{"compound": "isolated Ru adatom on Mo(110) with 25% Ag in the top layer", "method": "r2SCAN+rVV10", "remark": "the added element's arrangement is assumed", "nearest-neighbour distance to Mo at the saddle point for the most facile hop [Å]": 2.16, "perpendicular height at the transition state for the most favourable hop, referenced to the clean surface's highest atom [Å]": 1.51, "Bader charge at the saddle point of the lowest-barrier hop [e]": -0.31, "magnitude of the adatom's Hirshfeld spin moment at the transition state of the lowest-barrier hop [μ_B]": 0.58}